Simulation summary

compound  space group  system  functional  remark  result
Zr<sub>4</sub>CN<sub>3</sub>  C2/m, No. 12  (010) surface, 4.8 Å film  DFT (r2SCAN)  -  electronic DOS in a window of about ±0.2 eV centered on the Fermi energy 0.613 states/eV per atom
PtZnO<sub>2</sub>  P4/nmm, No. 129  two-dimensional crystal, 2 layers  LAK  doubtful: the result may have an error that comes from the set-up or the analysis  electron band mass 0.20 m0
W<sub>2</sub>MoS<sub>3</sub>Se<sub>3</sub>  Cm, No. 8  -  PET-OMat-S+D3(BJ) (machine-learned potential)  -  shear modulus (VRH average) 36.00 GPa; Young's modulus (Voigt–Reuss–Hill average) 89.04 GPa; Poisson's ratio (Hill) 0.236
ordered Sr<sub>0.5</sub>Ca<sub>0.5</sub>O  P-6m2, No. 187  (11-20) surface, 6.8 Å film  DFT (PBEsol)  -  specific surface energy 1.0 J m⁻²
WSeTe  P6<sub>3</sub>mc, No. 186  two-dimensional crystal, 1 layer  HSE06@PBE  -  theoretical band gap E<sub>g</sub> 1.9 eV
Hf<sub>6</sub>ZrTiC<sub>2</sub>N<sub>6</sub>  Pm, No. 6  C<sub>N</sub><sup>×</sup> (site 1 of 6), 32-atom cell  DFT (PBE)  -  average outward displacement of the defect's nearest neighbors -0.016 Å; maximum host-atom displacement Δr<sub>max</sub> 0.021 Å
Cd<sub>2</sub>Zn<sub>4</sub>Se<sub>3</sub>Te<sub>3</sub>  P3m1, No. 156  Al<sub>Cd</sub> (site 2 of 2), 16.7% Al  DFT (r2SCAN)  -  a-axis length 4.272 Å; c-axis length 21.00 Å; mean distance between the dopant and its 4 nearest neighbours 2.434 Å; relative change in mean atomic volume -0.149 %
LaMn<sub>2</sub>Si<sub>2</sub>  I4/mmm, No. 139  (101) surface, 7.4 Å film  DFT (PBEsol)  -  specific surface energy 1.8 J m⁻²
ordered ZnSe<sub>0.5</sub>S<sub>0.5</sub>  P3m1, No. 156  (11-20) surface, 9.7 Å film  DFT (r2SCAN)  -  specific surface energy 0.4 J m⁻²
TaVO5  Pmn21  -  DFT (PBEsol)  -  heat of formation -2.6 eV/atom
Cd2PCl  R3m  neutral Cl vacancy, 28-atom cell, from the pure elements  DFT (PBE)  doubtful: it includes the strain energy of another functional's geometry  defect formation enthalpy ΔH<sub>f</sub> 2.3 eV
β-AuSe  C2/m, No. 12  V<sub>Se</sub><sup>×</sup>, 36-atom cell, Se-rich  PBE+D3(BJ)  -  defect formation enthalpy ΔH<sub>f</sub> 1.7 eV
LaSi2TaO8  I-4m2  (100) surface, 6.9 Å film  DFT (PBEsol)  -  specific surface energy 0.5 J m⁻²
B20 MnSi  P2<sub>1</sub>3, No. 198  (001) surface, 9.0 Å film  PW91  -  vacuum work function 4.3 eV
Cd3Zn5S8  P3m1  Cl substituting for S (site 4 of 8), 4.17% Cl  hybrid DFT (HSE06)  doubtful  total magnetization of the cell 0.000 μ_B; largest single-site spin moment (m<sub>max</sub>) 0.000 μ_B
CdSn5O6  Pmm2  sheet, 2 layers  r²SCAN+D3(BJ)  doubtful  VBM depth below vacuum 3.7 eV
PtNiGeSi  Pmn21  -  PET-OMat-S (machine-learned potential)  -  K<sub>0</sub> 147 GPa
B2 AlCo  -  -  PET-OMat-S (machine-learned potential)  doubtful: the cell and its end members may not have kept one structure  alloy formation energy referenced to the Fm-3m phases of aluminum and cobalt -616.2 meV atom⁻¹
Cr<sub>2</sub>Tl  I4/mmm, No. 139  (100) surface, 4.5 Å film  DFT (r2SCAN)  doubtful  vacuum work function 4.3 eV
MgZr  R-3m, No. 166  (11-20) surface, 6.1 Å film  DFT (r2SCAN)  -  vacuum work function 3.4 eV
ordered Sn<sub>0.75</sub>Ge<sub>0.25</sub>O<sub>2</sub>  Immm, No. 71  V<sub>O</sub><sup>×</sup> (site 2 of 3), 24-atom cell  HSE06@PBE  -  theoretical maximum bandgap in the neighbourhood of the Fermi energy 1.574 eV; theoretical gap between the highest occupied and lowest unoccupied levels 1.574 eV
ordered AlSe<sub>0.5</sub>S<sub>0.5</sub>  R3m, No. 160  two-dimensional crystal, 1 layer  DFT (LDA)  -  conduction band minimum below the vacuum level 4.2 eV
SnPI  Cm, No. 8  -  PBE0@PBE  -  theoretical band gap E<sub>g</sub> 1.6 eV
ScIn<sub>2</sub>GaN<sub>4</sub>  P3m1, No. 156  V<sub>In</sub><sup>×</sup> (site 1 of 2), 32-atom cell, from the pure elements  DFT (PBEsol)  -  defect formation enthalpy ΔH<sub>f</sub> 6.5 eV